Simulation summary

Within r2SCAN, Pt interstitial in a-Pd₈₀Si₂₀ (relaxed from the largest voids, site-averaged) (remark: not checked against measurements; a learned potential made the glass) is found to have a formation energy in the Pt-rich limit (bulk Pt reference) of 0.43 eV.